First-principles data

- CsLuTe₂ (#194): r2SCAN+rVV10 energy above the convex hull 0.0 meV/atom, cohesive energy (E_coh) 4.17 eV atom⁻¹, density 6.26 g/cm^3, SOC-corrected formation energy -1.570 eV atom⁻¹